First-principles data

At the rigid-ion Morse (force field) level, MgZn4O5 (space group Imm2) shows a V/N of 12 Å3/atom.